TaV2CN2 (Amm2), -1.6% biaxial strain in the (001) plane by GGA-PBE => V/N 9.4 Å³/atom